RuCo5Ni (space group Cm), ε_[010] = +1.2%, uniaxial by PBE → net magnetic moment μ 1.24 μB/atom
YScAlN3 (space group P3m1) by AM05 (remark: doubtful: the gap is so narrow that the bands may be inverted) → reciprocal of the direction-averaged inverse hole effective mass 0.417 mₑ